Computed values

compound & case & functional & remark & reverse activation energy [eV] & ΔE = E_final − E_initial [eV] \\
\hline
a Ge dangling bond (backed by two Si and one Ge) near the interface of SiO2 on relaxed Si0.5Ge0.5(001) & 0.5 Å into the Si0.5Ge0.5 from interface 2, total charge 0, reaction: Ge-H → H in one of that atom's back bonds & HISS & one path at one site in one model; the products have a lower arrangement; the same calculation in HSE06 missed its lab check & 0.10 & 1.56 \\